| crystal | case | theory | remark | ε(+5/+4) − E_VBM, a-HfO2 [eV] |
|---|---|---|---|---|
| V_O with added N near the a-HfO2/a-SiO2 interface | 2.7 Å into the amorphous HfO2 from interface 1 | HSE06 hybrid DFT | one site in one model; the passivant doesn't stay bonded at the defect; the defect moves or rebonds away from this site; includes a wider rearrangement of the stack; this method missed its lab check | 1.00 |